Calculated properties

We ran WC on a neutral Al interstitial in In2GaAl2P5 [Cm] (30-atom cell) (remark: doubtful) and found that its M_tot per cell is 0.002 μB and its largest local magnetic moment (spin contribution) is 0.000 μB. We ran SevenNet-0+D3(BJ) (machine-learned potential) on a (0001)-oriented InGaO₃ surface [R3̄] (film thickness 14.1 Å) and found that its surface energy is 1.33 J/m2. When a neutral monovacancy (site 2 of 2) in Re [P6₃/mmc] (36-site supercell, all Δμ = 0 relative to the elemental phases) is calculated with PET-MAD-S 1.6 (machine-learned potential), the defect formation energy is 3.44 eV. When Li₄Zn₄SbP₃ [P4̄3m] is calculated with GGA-PBEsol, the harmonic mean of the directional hole effective masses is 0.163 m0, the Voigt–Reuss–Hill shear modulus is 45.40 GPa, the polycrystalline Young's modulus (Hill) is 109.5 GPa, the highest Γ-point phonon frequency of the simulation cell is 400.9 cm⁻¹, the mixing energy relative to LiZnP and LiZnSb in the F4̄3m structure is 34.36 meV per atom and the Poisson's ratio (Voigt–Reuss–Hill average) is 0.206. We ran MACE-MPA-0 (machine-learned potential) on a (112̄0)-oriented CdAg surface [P6̄m2] (film thickness 6.0 Å) and found that its surface energy is 0.62 J/m2. When ScAlO₃ perovskite is calculated with HSE, the calculated VBM–CBM gap is 6.55 eV. We ran PBE+D3 on Na₂CdCl₄ [Pbam] and found that its ΔHf is -1.68 eV atom⁻¹. We ran DFT-LDA on AlGa₅As₆ [Cm] (remark: doubtful: it includes the strain energy of another functional's geometry) and found that its ΔHf is -0.33 eV atom⁻¹. We ran r²SCAN on neutral antisite W on the Mo sublattice in HfZrWMo₃ [R3m] (24-site supercell) and found that its electronic density of states near the Fermi level (within about 0.4 eV) is 0.493 states/eV per atom. When a neutral Zr vacancy in HfZr₂TiO₈ [I4̄2m] (24-site supercell, all Δμ = 0 relative to the elemental phases) is calculated with LAK (remark: doubtful: it includes the strain energy of another functional's geometry), the defect formation energy is 17.54 eV. When a two-dimensional crystal of HfPt₂S₆ is calculated with GGA-PBE, the valence band maximum below the vacuum level is 6.21 eV. We ran GGA-PBEsol on the (0001) face of karelianite (V₂O₃) (film thickness 9.5 Å) and found that its vacuum work function is 3.29 eV. When V2O3 (R-3c) is measured, the work function is 4.9 eV (average for clean surface).